DFT results

| Compound | System | Theory | Remark | Result |
|---|---|---|---|---|
| one H atom captured in an O vacancy in a-InGaZnO_x (In:Ga:Zn = 3:1:2) | per-site values, averaged | HISS | a learned potential made the glass; not checked against measurements; leaves out levels buried in the valence band, so may be too shallow; some of its traps are shallow in r2SCAN, and may ionise in a larger cell | position of the filled Kohn-Sham defect state relative to the CBM, q = -1 -1.06 eV |
| the gas-phase dissociative ionization e⁻ + TaCl4(acac) → TaCl3(acac)⁺ + Cl + 2 e⁻ | acac: acetylacetonato | r²SCAN-D4//ωB97X-D3(BJ) | not checked against measurements | thermochemical threshold at 0 K 9.99 eV |
| α-cristobalite SiO2(101) with 4.9 NH2 per nm² | band of the symmetric N-H stretch of weakly hydrogen-bonded NH2 bonded to Si (the lower in wavenumber of 2 such; one mode per cell) at the reacting site before the step N-H* + Hf(NEtMe)4 → N-Hf(NEtMe)3* + HNEtMe, 1.6 nm² cell | r²SCAN+rVV10 | such values missed their lab check in r2SCAN+rVV10; one of several forms of this termination; rough for a hydrogen-bonded group | anharmonicity-corrected wavenumber (Morse model) 3254 1/cm |
| freestanding (001)-oriented monoclinic Hf0.5Zr0.5O2 (P21/c) thin film with a thickness of 6 cation layers | clean (2×1) slab, Hf planes alternating with Zr planes | r²SCAN+rVV10 | not checked against measurements; the k-mesh can miss a band edge | depth of the valence band maximum below the higher of the two surface vacuum levels 7.81 eV; surface ionization potential on the side where the vacuum level lies lower 7.33 eV; electron affinity Eea of the termination with the higher vacuum energy 3.73 eV; electron affinity Eea of the termination with the lower vacuum energy 3.25 eV; theoretical band gap Eg (counting any surface states) 4.08 eV |
| hexagonal gallium mononitride | F-H pair (F_N–H_i), charge +1, C1 symmetry, local vibrational mode: the 4th highest of 4, in a phonon gap | r2SCAN meta-GGA | its lab check passed, but had no case like this | harmonic wavenumber 430 1/cm; harmonic vibrational frequency of the deuterated defect (H → D) 420 1/cm |
| CoSi2(110) surface reaction SiCl2N(C(CH3)(NCH(CH3)2))(CH(CH3)2) → iPr-amd + SiCl2 (Co/Si termination, all species adsorbed) | iPr-amd: N,N'-diisopropylacetamidinate | r²SCAN+rVV10//rev-vdW-DF2 | the same calculation in rev-vdW-DF2 missed its lab check | Ea from the adsorbed reactant 0.54 eV |
| free-standing ZrO2 slab (parent phase: antipolar orthorhombic Pbca, orientation: (001), cation layers: 6) | indexed in a 10.1 × 5.3 × 5.1 Å basis, double-sided H2O adsorption, 5 per side per 53 Å² cell | r²SCAN+rVV10 | not checked against measurements; some molecules are loosely bound and turn easily; sensitive to the arrangement of H | mean Bader charge of H2O bound to no cations (at the face with the higher vacuum level) -0.01 e |
| an adlayer of MeCp on Si-terminated HfSi(210) (axes b < c < a) | 1.07 nm² cell | r²SCAN+rVV10//rev-vdW-DF2 | not checked against measurements | integral formation energy per adsorbate at 0.9 nm⁻², CH4(g)/H2(g) references 5.65 eV; integral formation energy per adsorbate at 1.9 nm⁻², CH4(g)/H2(g) references 5.69 eV; integral formation energy per adsorbate at 2.8 nm⁻², CH4(g)/H2(g) references 5.95 eV; integral formation energy per adsorbate at 3.7 nm⁻², CH4(g)/H2(g) references 6.35 eV |